compound & case & functional & remark & ΔE$_{pot}$(t = 39.1 fs) [eV] & ΔE$_{pot}$(t = 48.7 fs) [eV] & ΔE$_{pot}$(t = 71.9 fs) [eV] & ΔE$_{pot}$(t = 105.4 fs) [eV] & ΔE$_{pot}$(t = 171.1 fs) [eV] & ΔE$_{pot}$(t = 243.1 fs) [eV] \\
\hline
bare Si(100)-p(2×2) surface with asymmetric dimers & one impact of a neutral 5 eV F atom, incident along the normal, on a line that passes 1.79 Å from Si at the top and 0.84 Å from Si 1.4 Å below the top, slab at 0 K, depths below the host's highest atom, negative above it & r2SCAN molecular dynamics & the total energy wasn't well conserved; one trajectory, not a mean & -1.61 & -1.44 & 0.48 & 2.61 & 2.14 & 1.92 \\